{"compound": "MoReS6 (molybdenum rhenium sulfide)", "space_group": "P4/m, #83", "method": "r²SCAN+SOC", "density of states N(E) averaged over approximately EF ± 0.2 eV [states/eV per atom]": 0.337}
{"compound": "intermetallic IrNiCu4Ga4", "space_group": "P4mm, #99", "method": "PW91", "remark": "doubtful: the k-mesh, or the interpolation on it, may be too coarse", "density of states N(E) averaged over approximately EF ± 0.2 eV [states/eV per atom]": 0.446}
{"compound": "MgSnGe2Sb4", "space_group": "Cm", "system": "-1.5% uniaxial strain along [010]", "method": "DFT (PBE)", "density of states N(E) averaged over approximately EF ± 0.2 eV [states/eV per atom]": 0.372, "uniaxial stress σ (positive in tension) [GPa]": -1.496}
{"compound": "intermetallic Ta3NbWMo3", "space_group": "Cmm2, #35", "system": "+1% equibiaxial strain in (001)", "method": "r²SCAN+rVV10", "density of states N(E) averaged over approximately EF ± 0.2 eV [states/eV per atom]": 0.705}
{"compound": "In1 Si1", "space_group": "I-4m2, #119", "method": "PW91", "density of states N(E) averaged over approximately EF ± 0.2 eV [states/eV per atom]": 0.525, "mean magnitude of the group velocity on the Fermi surface [10⁵ m/s]": 9.901}
{"compound": "intermetallic Ag5CuGaSn", "space_group": "Pmm2, #25", "system": "+0.75% [100] uniaxial strain", "method": "revPBE+D3(BJ)", "density of states N(E) averaged over approximately EF ± 0.2 eV [states/eV per atom]": 0.268, "strain-induced change in total energy [meV atom⁻¹]": 1.059, "uniaxial stress σ (positive in tension) [GPa]": 0.989}
{"compound": "SnSiGe2", "space_group": "P3m1", "method": "DFT (LDA)", "density of states N(E) averaged over approximately EF ± 0.2 eV [states/eV per atom]": 0.100}
{"compound": "intermetallic AlWMo", "space_group": "Imm2, #44", "system": "under 16 GPa pressure", "method": "SCAN", "density of states N(E) averaged over approximately EF ± 0.2 eV [states/eV per atom]": 0.552, "mean magnitude of the group velocity on the Fermi surface [10⁵ m/s]": 5.470}
{"compound": "Pt2Sn", "space_group": "P63/mmc", "system": "at 20 GPa", "method": "DFT (PBEsol)", "density of states N(E) averaged over approximately EF ± 0.2 eV [states/eV per atom]": 0.383}
{"compound": "InBiS2 (indium bismuth sulfide)", "space_group": "P-6m2, #187", "system": "under 1.5 GPa pressure", "method": "AM05", "remark": "doubtful", "density of states N(E) averaged over approximately EF ± 0.2 eV [states/eV per atom]": 0.222}
{"compound": "intermetallic Co3Ni2Ag", "space_group": "P-3m1, #164", "method": "rev-vdW-DF2", "density of states N(E) averaged over approximately EF ± 0.2 eV [states/eV per atom]": 1.183, "electron spin polarization in an energy window around EF [%]": -71.55, "largest local spin magnetic moment μ_spin [μ_B]": 1.684}
{"compound": "intermetallic PtNi3", "space_group": "Pmmm, #47", "system": "+2.4% strain along the [010] axis, no transverse cell relaxation", "method": "DFT (PBE)", "density of states N(E) averaged over approximately EF ± 0.2 eV [states/eV per atom]": 1.577, "electron spin polarization in an energy window around EF [%]": -70.98, "largest local spin magnetic moment μ_spin [μ_B]": 0.683}
{"compound": "C1 N1 Zr2", "space_group": "P4/mmm, #123", "system": "in the Nb2CN lattice", "method": "LAK", "density of states N(E) averaged over approximately EF ± 0.2 eV [states/eV per atom]": 0.204}
{"compound": "Ba2TiSnSe6", "space_group": "P4/mmm", "method": "DFT (r2SCAN)", "remark": "doubtful", "density of states N(E) averaged over approximately EF ± 0.2 eV [states/eV per atom]": 0.365}
{"compound": "C1 Hf1 N2 Nb2", "space_group": "P3m1, #156", "system": "strained +6.75% in shear between [1-100] and [0001]", "method": "DFT (PBEsol)", "density of states N(E) averaged over approximately EF ± 0.2 eV [states/eV per atom]": 0.388, "strain-induced change in total energy [meV atom⁻¹]": 36.22, "shear component of the stress tensor [GPa]": 15.68}
{"compound": "Au", "method": "revTPSS", "density of states N(E) averaged over approximately EF ± 0.2 eV [states/eV per atom]": 0.279, "mean magnitude of the group velocity on the Fermi surface [10⁵ m/s]": 13.57}
{"compound": "VWN2 (vanadium tungsten nitride)", "space_group": "Imm2, #44", "system": "-1% equibiaxial strain in (010)", "method": "DFT (PBEsol)", "density of states N(E) averaged over approximately EF ± 0.2 eV [states/eV per atom]": 0.475, "mean magnitude of the group velocity on the Fermi surface [10⁵ m/s]": 4.307, "strain-induced change in total energy [meV atom⁻¹]": 4.952, "⟨σ∥⟩ (tension positive) [GPa]": -8.528}
{"compound": "intermetallic MnAuAl4", "space_group": "I422, #97", "method": "WC", "density of states N(E) averaged over approximately EF ± 0.2 eV [states/eV per atom]": 0.394, "electron spin polarization in an energy window around EF [%]": 9.03, "largest local spin magnetic moment μ_spin [μ_B]": 2.180}
{"compound": "Cu3Au-type PtCu3", "method": "DFT (LDA)", "density of states N(E) averaged over approximately EF ± 0.2 eV [states/eV per atom]": 0.441}
{"compound": "PbSi2CGe2", "space_group": "Imm2", "method": "DFT (r2SCAN)", "density of states N(E) averaged over approximately EF ± 0.2 eV [states/eV per atom]": 0.019}
{"compound": "intermetallic PdIn2", "space_group": "R3m, #160", "system": "in the AuIn2 lattice", "method": "DFT (PBEsol)", "density of states N(E) averaged over approximately EF ± 0.2 eV [states/eV per atom]": 0.477, "mean magnitude of the group velocity on the Fermi surface [10⁵ m/s]": 7.818}
{"compound": "As2 Ga2 In1 N1", "space_group": "P3m1, #156", "method": "WC", "density of states N(E) averaged over approximately EF ± 0.2 eV [states/eV per atom]": 0.139}
{"compound": "LuVCd", "space_group": "I4mm", "system": "on the lattice of ScVCd", "method": "DFT (LDA)", "density of states N(E) averaged over approximately EF ± 0.2 eV [states/eV per atom]": 0.693, "mean magnitude of the group velocity on the Fermi surface [10⁵ m/s]": 3.398}
{"compound": "intermetallic WTaIr2Co4", "space_group": "Amm2, #38", "method": "DFT (PBE)", "density of states N(E) averaged over approximately EF ± 0.2 eV [states/eV per atom]": 0.653, "electron spin polarization in an energy window around EF [%]": 12.28, "largest local spin magnetic moment μ_spin [μ_B]": 0.679}
{"compound": "La2TiFeO6 (lanthanum titanium iron oxide)", "space_group": "P4/mmm, #123", "method": "LDA+U", "density of states N(E) averaged over approximately EF ± 0.2 eV [states/eV per atom]": 0.204, "electron spin polarization in an energy window around EF [%]": -75.06, "largest local spin magnetic moment μ_spin [μ_B]": 3.978}
{"compound": "PdNi3Si4", "space_group": "Pm", "system": "+2% uniaxial strain along [001]", "method": "DFT (PBE)", "remark": "doubtful: the k-mesh, or the interpolation on it, may be too coarse", "density of states N(E) averaged over approximately EF ± 0.2 eV [states/eV per atom]": 0.311}
{"compound": "intermetallic AuSn2", "space_group": "Fm-3m, #225", "method": "DFT (LDA)", "density of states N(E) averaged over approximately EF ± 0.2 eV [states/eV per atom]": 0.538, "mean magnitude of the group velocity on the Fermi surface [10⁵ m/s]": 9.525}
{"compound": "intermetallic TaW2Mo", "space_group": "P2/m, #10", "system": "-1% [010] uniaxial strain", "method": "DFT (PBEsol)", "density of states N(E) averaged over approximately EF ± 0.2 eV [states/eV per atom]": 0.376, "mean magnitude of the group velocity on the Fermi surface [10⁵ m/s]": 7.751, "strain-induced change in total energy [meV atom⁻¹]": 1.721, "uniaxial stress σ (positive in tension) [GPa]": -3.239}
{"compound": "C1 N3 Nb2 Ta2", "space_group": "P3m1, #156", "system": "+1.5% equibiaxial strain in (0001)", "method": "DFT (LDA)", "density of states N(E) averaged over approximately EF ± 0.2 eV [states/eV per atom]": 0.278}
{"compound": "α-Ti", "method": "DFT (r2SCAN)", "density of states N(E) averaged over approximately EF ± 0.2 eV [states/eV per atom]": 0.901, "mean magnitude of the group velocity on the Fermi surface [10⁵ m/s]": 3.162}
{"compound": "Mn2CoPd", "space_group": "P4/mmm", "system": "-1% uniaxial strain along [001]", "method": "DFT (PBEsol)", "density of states N(E) averaged over approximately EF ± 0.2 eV [states/eV per atom]": 0.569, "mean magnitude of the group velocity on the Fermi surface [10⁵ m/s]": 3.258, "electron spin polarization in an energy window around EF [%]": 55.09, "largest local spin magnetic moment μ_spin [μ_B]": 3.433, "strain-induced change in total energy [meV atom⁻¹]": 0.505, "uniaxial stress σ (positive in tension) [GPa]": -1.287}
{"compound": "RuNi3Si4 (ruthenium nickel silicide)", "space_group": "Pm, #6", "method": "DFT (r2SCAN)", "density of states N(E) averaged over approximately EF ± 0.2 eV [states/eV per atom]": 0.198}